[a mean-field microkinetic model on optB88-vdW//rev-vdW-DF2 (worse than guessing on published processes)] three-step thermal ALD of Ru on Ru(10-11) using Ru(EtCp)(DMPD), then O2, then H2, doses: 10 Pa for 2 s then 100 Pa for 10 s then 100 Pa for 10 s, with 5 s purges, dmpd: 2,4-dimethylpentadienyl (remark: this model missed its lab check; the model has no sink for the precursor's carbon, so any that stays limits growth; saturation is unsure, as dense layers rebuild the surface; self-limited growth): net Ru GPC at 200 °C = 0.47 atoms/nm², net Ru GPC at 300 °C = 0.60 atoms/nm², net Ru GPC at 400 °C = 0.49 atoms/nm²